Computed values

Formula & Symmetry & experimental value & Method & Remark & K/G & v_l [km s⁻¹] & Transverse elastic wave velocity v_t [km s⁻¹] & Debye-averaged speed of sound [km s⁻¹] & T_D [K] & Minimum lattice thermal conductivity [W/m-K] \\
\hline
orthorhombic NaSrFeF₆ (sodium strontium iron fluoride) & P2₁2₁2₁ & - & r²SCAN+U & - & 2.31 & 4.31 & 2.25 & 2.52 & 309 & 0.83 \\
monoclinic SrIn₂Sn intermetallic & P2₁/m & - & DFT (r2SCAN) & metallic, and in good metals electrons carry most of the heat & 3.06 & 3.00 & 1.43 & 1.61 & 152 & 0.33 \\
monoclinic YTiTaO₆ (yttrium titanium tantalum oxide) & P2₁/c & - & DFT (r2SCAN) & - & 2.05 & 6.56 & 3.57 & 3.98 & 522 & 1.5 \\
rhombohedral Sr₃Pd₇Ga₂ intermetallic & R3̄m & - & DFT (r2SCAN) & metallic, and in good metals electrons carry most of the heat & 2.43 & 4.19 & 2.16 & 2.42 & 268 & 0.65 \\
tetragonal MgRh₂Si (magnesium rhodium silicide) & P4/mmm & - & DFT (r2SCAN) & metallic, and in good metals electrons carry most of the heat & 2.50 & 5.50 & 2.81 & 3.15 & 392 & 1.1 \\
monoclinic Ti₇Mn₂ intermetallic & C2/m & - & DFT (r2SCAN) & metallic, and in good metals electrons carry most of the heat & 2.28 & 6.39 & 3.36 & 3.76 & 450 & 1.2 \\
YHf2Ru3 & P4/mmm & - & DFT (r2SCAN) & metallic, and in good metals electrons carry most of the heat & 2.02 & 4.97 & 2.71 & 3.02 & 346 & 0.85 \\
Ti3PO2 & P-3m1 & - & DFT (r2SCAN) & metallic, and in good metals electrons carry most of the heat & 2.06 & 7.40 & 4.02 & 4.48 & 589 & 1.7 \\
LaRh4Ir2 & I4/mmm & - & DFT (r2SCAN) & metallic, and in good metals electrons carry most of the heat & 2.85 & 4.90 & 2.40 & 2.69 & 316 & 0.84 \\
tetragonal Sc₃Ru₂In intermetallic & P4/mmm & - & DFT (r2SCAN) & metallic, and in good metals electrons carry most of the heat & 2.08 & 5.21 & 2.82 & 3.15 & 356 & 0.87 \\
MgMo2Ir3 & P4/mmm & - & DFT (r2SCAN) & metallic, and in good metals electrons carry most of the heat & 1.73 & 5.35 & 3.06 & 3.40 & 411 & 1.1 \\
tetragonal Ag₂CuTeSe₄ & I4̄ & - & r²SCAN+rVV10 & metallic, and in good metals electrons carry most of the heat & 10.7 & 3.16 & 0.91 & 1.04 & 105 & 0.32 \\
KAgF3 & Pnma & - & DFT (r2SCAN) & - & 3.26 & 4.09 & 1.91 & 2.15 & 254 & 0.69 \\
tetragonal Mn₅Si₂ (manganese silicide) & P4₁2₁2 & - & DFT (r2SCAN) & metallic, and in good metals electrons carry most of the heat & 1.21 & 5.65 & 3.54 & 3.90 & 497 & 1.3 \\
hexagonal Sc₃IrIn₃Si₂ (scandium iridium indium silicide) & P6̄2m & - & DFT (r2SCAN) & metallic, and in good metals electrons carry most of the heat & 1.69 & 5.20 & 2.99 & 3.32 & 367 & 0.86 \\
ordered chalcopyrite zinc tin diphosphide & - & Debye temperature 352 K (chalcopyrite) & DFT (r2SCAN) & - & 1.69 & 5.40 & 3.11 & 3.45 & 363 & 0.81 \\